First-principles data

Formula, System, Functional, Remark, Result
"freestanding ZrO2 membrane with (111) faces and 5 cation layers, derived from the cubic Fm-3m polymorph", "in-plane lattice relaxed, with areas as cut, bare, held to its symmetry", r²SCAN+rVV10, not checked against measurements; keeps its phase only while its symmetry is held, "average Bader charge per cation in cation layer 1 from each surface, both sides averaged 2.69 e; average Bader charge per cation in cation layer 2 from each surface, both sides averaged 2.71 e; average Bader charge per cation in cation layer 3 from each surface, both sides averaged 2.71 e"
isolated slab with 8 metal-atom layers built from bulk ferroelectric Pca21 HfO2 in the (011) orientation, "P ∥ c, 3 × (O → NH) per face, 37 Å² cell", r²SCAN+rVV10, not checked against measurements, "avg. cation Bader charge, cation layer no. 1 from positive polar face 2.52 e; avg. cation Bader charge, cation layer no. 2 from positive polar face 2.60 e; avg. cation Bader charge, cation layer no. 3 from positive polar face 2.65 e; avg. cation Bader charge, cation layer no. 4 from positive polar face 2.65 e; avg. cation Bader charge, cation layer no. 5 from positive polar face 2.66 e; avg. cation Bader charge, cation layer no. 6 from positive polar face 2.64 e"
"slab model of the orthorhombic Pbcn Hf0.5Zr0.5O2 (010) surface (free-standing, 8 cation layers)", "indexed with a = 4.9 Å, b = 5.7 Å, c = 5.2 Å, alternating Hf/Zr layers, no adsorbates", r²SCAN+rVV10, not checked against measurements, mean cation q_Bader (cation layer 1 from the higher-E_vac face) 2.60 e; mean cation q_Bader (cation layer 2 from the higher-E_vac face) 2.67 e; mean cation q_Bader (cation layer 3 from the higher-E_vac face) 2.68 e; mean cation q_Bader (cation layer 4 from the higher-E_vac face) 2.68 e; mean cation q_Bader (cation layer 5 from the higher-E_vac face) 2.68 e; mean cation q_Bader (cation layer 6 from the higher-E_vac face) 2.68 e